## monoclinic arsenic triselenide (201) in C2/m
r2SCAN+D4 results
surface energy: 0.2 J/m^2

## lammerite (copper(II) arsenate)
r2SCAN+U results
E_f: -1.1 eV atom⁻¹
expt.: formation enthalpy -1522.6 kJ/mol, or -1.2139 eV/atom (298 K)

## cubic Nb7Ge in F4132
DFT-r2SCAN results
E_f: -0.2 eV atom⁻¹

## cubic Mn2VTi3C in Fd-3m
DFT-r2SCAN results
E_f: -0.4 eV atom⁻¹

## monoclinic NaOH·H2O (11-1) in C2/m
r2SCAN+rVV10 results
remark: perhaps lowered by a distortion
surface energy: 0.2 J/m^2

## monoclinic Co2Fe2B in P21/m
DFT-r2SCAN results
remark: the magnetic order is undecided
magnetic moment: 1.6 μB per atom

## orthorhombic HfTh2O6 in Pbcn
DFT-HSE06 results
calculated E_gap: 6.5 eV

## tetragonal Al2CuNiCo2Zr2 in P-4m2, non-spin-polarized
DFT-r2SCAN results
atomic volume: 14 A^3/atom

## tetragonal Al2Na2K3RbH12 in P-4m2
DFT-r2SCAN results
E_f: -0.3 eV atom⁻¹

## tetragonal Ba4As2Te in I-42d, carriers: electrons
a model fitted to full electron-phonon transport (PBEsol, on bands fitted to HSE06's) results
highest direction-averaged electron power factor (PF), modelled by a fit to full matrix elements: 4.4 μW/(cm K²)

## rhombohedral Mn3Er2Si in R-3m
DFT-r2SCAN results
modulus of elasticity in shear: 55 GPa
Young's modulus (Y): 131 GPa

## rhombohedral Sr4S3 in R-3m
DFT-r2SCAN results
magnetic moment: 0.0 μB per atom